DFT-PBEsol run on PdPt2Sc4 (I4/mmm) finished: bulk modulus B = 111 GPa
r²SCAN+rVV10 with HSE06 band edges run on ZnS(100) [F-43m]/Rb2Se3(010) [Cmc21] finished: Ev(film) - Ev(substrate) = -1.13 eV, Ec(film) - Ec(substrate) = 0.729 eV